1. BaNiGe, (001) slab, about 8 Å thick (on the ordered crystal's own axes), with Si for the outermost Ge: HSE06 work function 4.00 eV
2. TaNb8, (100) film, about 10 Å thick, with Hf for the outermost Nb: r2SCAN work function 3.41 eV
3. Hf4FePt [P4/mcc], (101) surface, 8.3 Å film: r²SCAN+rVV10 work function 3.95 eV
4. V4W [R-3m], (0001) slab, 13.0 Å film: r²SCAN+SOC work function 3.88 eV
5. CaAl4 [I4/mmm], (100) slab, 6.4 Å film: r²SCAN+D4 work function 4.15 eV
6. BaIrIn2 [Cmcm], (001) slab, 4.0 Å film: r2SCAN work function 3.37 eV
7. RhCoZnSn [F-43m], (110) slab, 4.3 Å film: HSE06 (remark: doubtful) work function 4.42 eV
8. Eu2PBr [R-3m], (10-10) slab, 3.6 Å film: HSEsol (remark: doubtful: this k-mesh is coarse for a metal) work function 3.59 eV
9. TaWN [P4/nmm], (100) surface, 7.7 Å film: r²SCAN+SOC work function 3.97 eV
10. LiO3 [Imm2], (010) slab, 9.9 Å film: r2SCAN (remark: doubtful) work function 6.52 eV
11. TiTaIr2 [P4/mmm], (110) surface, 10.2 Å film: r²SCAN-L work function 4.42 eV
12. SrCuSn2 [Cmcm], (001) slab, 9.0 Å film: PBEsol work function 3.95 eV
13. Ca2Pd2Bi, (100) slab, about 8 Å thick (on the ordered crystal's own axes): rev-vdW-DF2 work function 2.95 eV
14. Ca2RuGa3 [P63/mmc], (10-10) surface, 14.2 Å film: r2SCAN work function 2.64 eV
15. Mn4AlSnC2 [P-6m2], (11-20) slab, 7.3 Å film: PBEsol (remark: not the ground state) work function 4.31 eV
16. RuCuGa2 [P4/mmm], (110) slab, 6.6 Å film: WC work function 4.66 eV